r2SCAN+D3(BJ) gives AlIn3N4 (Amm2) an energy of mixing from AlN and InN in the P42/mnm structure of 63.27 meV/atom.